Calculations on a (001)-oriented surface of AgTcO$_4$ (I4$_1$/a, No. 88) (film 11.1 angstroms in thickness) with HSE yield an ionization energy of 7.79 eV.

Calculations on the (010) surface of InGaAl2N4 (Cm) (8.1 Å film) with LDA yield an ionization energy of 5.76 eV.

With r2SCAN0, we obtain for a (100)-oriented surface of polar orthorhombic ZrO$_2$ (film 5.3 angstroms in thickness) an ionization energy of 9.05 eV.

Calculations on an atomically thin sheet of NiIBr (R3m, No. 160) (1-layer slab) with LDA (remark: doubtful) yield an ionization energy of 5.17 eV.

With GGA-PBEsol, we obtain for a (100)-oriented surface of InGaAlSb$_3$ (Imm2, No. 44) (film 4.4 angstroms in thickness) an ionization energy of 4.85 eV.

Calculations on a (11$\bar{2}$0)-oriented surface of GaAlNP (P3m1, No. 156) (film 7.0 angstroms in thickness) with HSE yield an ionization energy of 5.83 eV.

With GGA-PBE, we obtain for a (10$\bar{1}$0)-oriented surface of wurtzite SiC (H-passivated thin film, t = 5.3 Å) an ionization energy of 5.09 eV.

With HSE06@PBE, we obtain for the (100) surface of MgTa2O6 (P42/mnm) (7.1 Å film) an ionization energy of 9.23 eV.

Calculations on a sheet of In5GaTe3Se3 with rSCAN yield an ionization energy of 5.88 eV.

Calculations on a (11$\bar{2}$0)-oriented surface of BAlP$_2$ (R3m, No. 160) (film 8.8 angstroms in thickness) with GGA-PBE yield an ionization energy of 5.07 eV.

Calculations on the (11-20) surface of O3-NaCoO2 (R-3m) (8.7 Å film) with r²SCAN yield an ionization energy of 3.65 eV.

With MS2, we obtain for a (001)-oriented surface of CsI$_3$ (Pnma, No. 62) (film 5.2 angstroms in thickness) an ionization energy of 6.39 eV.

Calculations on a (0001)-oriented surface of MgGeO$_3$ ilmenite (film 18.6 angstroms in thickness) with r²SCAN yield an ionization energy of 5.84 eV.

With optB88-vdW, we obtain for a (010)-oriented surface of Sc$_2$In$_2$AlN$_5$ (Imm2, No. 44) (film 6.8 angstroms in thickness) an ionization energy of 4.44 eV.

Calculations on a (010)-oriented surface of TaNbAsP (Imm2, No. 44) (film 3.4 angstroms in thickness) with GGA-PBEsol yield an ionization energy of 4.92 eV.

Calculations on the (100) surface of Ga4AlN5 (I-4) (7.1 Å film) with GGA-PBE yield an ionization energy of 5.55 eV.